r2SCAN gives Rh at an interstitial site (Rh_i) in monoclinic hafnia in #14 (charge state -1) (remark: such values missed their lab check) an initial-state chemical shift of the oxygen 1s binding energy, referenced to the perfect lattice, for the atom with the higher value of 2 distinct kinds lying 2.9 Å from the centre of the defect of -0.22 eV and an initial-state O 1s core-level binding-energy shift relative to the perfect crystal, averaged over 2 atoms 3.1 Å from the defect center of -0.13 eV.
CCSD(T)//ωB97X-D3(BJ) gives the gas-phase dissociative electron attachment e⁻ + WI → W⁻ + I (remark: not checked against measurements; includes a large, rough spin-orbit shift) a reaction threshold energy from thermochemistry at 0 K of 1.72 eV.
HSE06-D3(BJ)//r²SCAN+rVV10 with a CCSD(T) cluster correction gives the reaction H* + H* → H2(g) (recombinative desorption) with one atom from each of two neighbouring top atoms that aren't dimerised (GeH-H and GeH-H) on H-covered Si(001)-2×1, with its top layer of Ge (2.36 nm² supercell) (remark: r2SCAN+rVV10 missed its lab check on barriers; a lower path may exist) an activation energy Ea of 2.38 eV and an Ea,rev (from adsorbed products) of 2.47 eV.
HSE06 ΔSCF on r²SCAN geometries gives a Zn atom (with a share of the trapped electrons; neighbours O at 1.94, 2.00 and 2.20 Å; nearest metal In at 2.67 Å; 1.86 Å from the defect) at an O vacancy (charge 0; the missing O was bonded to 2 In, 1 Ga and 1 Zn; nearest metals In at 1.8 Å, Zn at 1.9 Å, Ga at 2.2 Å, In at 2.7 Å and Zn at 3.2 Å) in non-crystalline InGaZnO4 (remark: not checked against measurements; a learned potential made the glass) a XPS chemical shift ΔEb of the Zn 2p level relative to its mean in the defect-free film of -0.13 eV.
r2SCAN gives a periodically ordered alloy containing 1 Ga_C per 16 C lattice sites in carbon in #227 (charge-neutral C15Ga cell with F-43m symmetry, sheared on the (111) plane in the [11-2] direction, remaining stresses relaxed to zero) a volumetric strain at a shear strain of 1.4% of 0.0 %, a volumetric strain at a shear strain of 3.5% of 0.0 %, a volumetric strain at a shear strain of 7% of 0.1 %, a volumetric strain at a shear strain of 10.5% of 0.2 %, a volumetric strain at a shear strain of 14% of 0.4 % and a volumetric strain at a shear strain of 17.5% of 0.6 %.
r²SCAN + T-matrix and Boltzmann transport predicts that Cr substituting for C (Cr_C) in 4H-silicon carbide (polytype 4H, k site, charge state +1, 3 unpaired e⁻, off-site Cr_i-V_C-like configuration, carrier scattering excluded, N_def = 1E20/cm³) (remark: this method missed its lab check on dopants that give free carriers; leaves out scattering by the defect's spin or reorientation) has an average phonon-defect scattering rate at 2 THz due to the mass difference only of 0.16 ns⁻¹, an average phonon-defect scattering rate at 3 THz due to the mass difference only of 0.92 ns⁻¹, an average phonon-defect scattering rate at 4 THz due to the mass difference only of 3.7 ns⁻¹, an average phonon-defect scattering rate at 6 THz due to the mass difference only of 44 ns⁻¹, an average phonon-defect scattering rate at 8 THz due to the mass difference only of 120 ns⁻¹ and an average phonon-defect scattering rate at 12 THz due to the mass difference only of 46 ns⁻¹.
HSE06 (partly with r²SCAN force constants) + T-matrix and Boltzmann transport gives Pt on Al's site in wurtzite AlN in P63mc (neutral, 3 unpaired electrons, averaged over directions) (remark: the same calculation in r2SCAN missed its lab check; leaves out scattering by the defect's spin or reorientation) a phononic thermal conductivity at 300 K with 1 × 10¹⁷ defects per cubic centimeter of 336 W/(m·K), a lattice thermal conductivity at 300 K for a defect concentration of 1 × 10¹⁸ cm⁻³ of 318 W/(m·K), a phonon thermal conductivity at 300 K and a defect density of 1 × 10¹⁹ cm⁻³ of 257 W/(m·K), a κ_latt(300 K) at a defect concentration of 1×10²⁰ cm⁻³ of 122 W/(m·K) and a κph (T = 300 K, n_def = 1 × 10²¹ cm⁻³) of 28.7 W/(m·K).
RPBE//rev-vdW-DF2 gives Ti(NH2)Br3* dissociation into TiBr3* and NH2* on the N/Ti-terminated TiN(100) surface a reaction barrier measured from the adsorbed reactant of 1.60 eV.
ωB97M-V//ωB97X-D3(BJ) predicts that gaseous InF2(NH2) (name: amidodifluoroindium) has a contribution of indium 5s atomic orbitals to the molecular orbital holding the excess electron in the relaxed anion of 41 %, a contribution of indium 5p atomic orbitals to the molecular orbital holding the excess electron in the relaxed anion of 25 %, a contribution of fluorine 2p atomic orbitals to the molecular orbital holding the excess electron in the relaxed anion of 12 %, a contribution of nitrogen 2p atomic orbitals to the molecular orbital holding the excess electron in the relaxed anion of 9 %, a fraction of the excess-electron orbital not spanned by the occupied free-atom shells at the anion equilibrium geometry of 8 % and an rms radius of the added electron's orbital at the anion equilibrium geometry of 1.9 Å.
RPBE predicts that the jump of one matrix gold atom into an adjacent vacant gold site in AuAl in #11 (jump between equivalent 2e Au sites (nearest neighbor Al at 2.61 Å), distance 2.96 Å, vector (0.38, -0.5, 0.04) in fractional coordinates, β = 92°) (remark: not checked against measurements) has a forward hop barrier of 0.81 eV.
HSE06 (relaxed in HSE06) gives Cl on O's site in amorphous In-Zn oxide (In:Zn = 1:5) (at an O site originally bonded to Zn at 2.00 Å, Zn at 2.11 Å, In at 2.15 Å, In at 2.21 Å, Fermi level at the conduction band minimum, against ½Cl2 and ½O2) (remark: a learned potential made the glass; not checked against measurements; one site in one model) a formation energy of the defect in the +1 charge state of 1.11 eV.
RPBE predicts that H migration by the interstitial mechanism in hcp Ru in P63/mmc (path: the lowest for long-range travel along one line) has a migration energy ΔEm of 0.51 eV.
B2GP-PLYP-D3(BJ)//ωB97X-D3(BJ) gives the gas-phase ion-pair formation e⁻ + In(NMe2)2 → In(NMe2)⁺ + NMe2⁻ + e⁻ (remark: not checked against measurements) a reaction threshold energy from thermochemistry at 0 K of 6.99 eV.
CCSD(T)//ωB97X-D3(BJ) gives the gas-phase ion-pair formation e⁻ + SiH2Ph → SiHPh⁺ + H⁻ + e⁻ (remark: not checked against measurements) a reaction threshold energy from thermochemistry at 0 K of 9.99 eV.
PBEsol on r²SCAN geometries predicts that interstitial Li in amorphous Y2Si2O7 (+1 charge state, average over supercells) (remark: not checked against measurements; a learned potential made the glass) has an energy barrier to migrate 10 Å from the most stable site of 1.42 eV.
LC-ωPBE-D3(BJ)/SMD//B3LYP-D4 predicts that the cleavage of the Ge–Sn bond by HF in water for the GeF3-SnH3 cluster model of GeSn (3 additional explicit water molecules, 1 M etchant, associative mechanism) (remark: this method missed its lab check) has a Δ‡G at 25 °C (greatest increase from the reactants or any preceding local minimum) of 201.2 kJ/mol and a log10 of the Eyring rate constant per bond (s⁻¹) at 25 °C and 1 M etchant of -22.5.